Computed values

| formula | symmetry | case | method | remark | formation energy per atom [eV per atom] | measured |
|---|---|---|---|---|---|---|
| rhombohedral C1 Ge1 Nb1 Tl1 | R3m | - | PBE | - | 0.38 | - |
| orthorhombic Al2 As3 Ga1 In1 N1 | Amm2 | - | MACE-MPA-0 (machine-learned potential) | - | -0.25 | - |
| Nb2O5 | Pmmn | - | LDA | doubtful: it includes the strain energy of another functional's geometry | -3.03 | Nb2O5 (phase not stated): formation enthalpy = -1940 kJ/mol (298 K) |
| tetragonal Al2 Ca1 Hf1 O6 | I4̄2m | - | revTPSS | doubtful: it includes the strain energy of another functional's geometry | -3.12 | - |
| Cs4HfSnI12 | R-3m | - | PBEsol | doubtful: it includes the strain energy of another functional's geometry | -1.30 | - |
| EuTa2Nb4O16 | Amm2 | - | PBE+U | - | -3.20 | - |
| L12 Ni₃Ge | - | - | LDA | - | -0.33 | formation enthalpy = -117 kJ/mol |
| monoclinic Ni2 Pd1 Sb4 Zn1 | P2/m | - | PBE | - | -0.24 | - |
| tetragonal Ga2 S2 Te1 | I4₁md | - | LDA | doubtful: it includes the strain energy of another functional's geometry | -0.59 | - |
| hexagonal Co6 Li1 P4 | P6̄m2 | - | r2SCAN | - | -0.58 | - |
| Ni3TlO4 | I4/m | - | PBE+U | - | -0.80 | - |
| NbWAl6 | P4/mmm | - | PET-MAD-S 1.6 (machine-learned potential) | - | -0.34 | - |
| hexagonal Hf1 Mo1 N2 | P6̄ | - | r2SCAN | - | -1.24 | - |
| trigonal Mg1 Se1 Te1 Zn1 | P3m1 | - | PBEsol | - | -0.78 | - |
| trigonal S1 Se3 Sn2 | P3̄m1 | P3̄m1 atomic arrangement with 12% mixed pairs | PET-OMat-S (machine-learned potential) | doubtful: it includes the strain energy of another functional's geometry | -0.32 | - |
| Fe2CoPt3Ni2 | Cmmm | - | PBEsol | - | -0.16 | - |
| hexagonal Hf3 N8 Sn3 | P6̄ | - | PET-OMAD-S (machine-learned potential) | - | -0.68 | - |
| tetragonal N5 Nb2 Ta2 Ti1 | I4/mmm | - | PET-OMAD-S (machine-learned potential) | - | -1.33 | - |
| rhombohedral As1 Ga1 In1 P1 | R3m | - | SevenNet-0 (machine-learned potential) | - | -0.26 | - |
| monoclinic Nb1 O5 Sb1 | Cc | - | TPSS | doubtful: it includes the strain energy of another functional's geometry | -1.92 | - |
| tetragonal Al1 Nb1 Ru2 | P4/mmm | - | PBE | - | -0.58 | - |
| Li4Ga4SSe7 | P3m1 | - | vdW-DF-cx | doubtful: it includes the strain energy of another functional's geometry | -0.50 | - |
| monoclinic Au1 In3 Sn4 | C2/m | - | PBE | - | 0.03 | - |
| tetragonal As2 Ga3 Sb1 | I4̄m2 | - | MS2 | - | -0.24 | - |
| monoclinic Ir1 Ni4 Pt3 Si8 | Pm | - | PBEsol | - | -0.66 | - |
| mu-Ta₇Fe₆ | - | - | r2SCAN | doubtful: it includes the strain energy of another functional's geometry | -0.04 | - |
| orthorhombic Si4 Ti3 V1 | Pmmm | - | PBEsol | - | -0.55 | - |
| tetragonal N4 Nb2 Ta1 Ti1 | P4/mmm | - | PET-OMat-S (machine-learned potential) | - | -1.12 | - |
| SnSi3C2Ge2 | Cm | - | LDA | doubtful: it includes the strain energy of another functional's geometry | 0.29 | - |
| rhombohedral Ge2 Rh3 Se2 | R3̄m | - | SevenNet-l3i5 (machine-learned potential) | - | -0.28 | - |
| monoclinic Ge3 Ni2 Pd2 Si1 | Pm | - | r2SCAN | doubtful: it includes the strain energy of another functional's geometry | -0.33 | - |
| orthorhombic Al2 Ca1 In2 | Imm2 | - | PBE+D3 | - | -0.18 | - |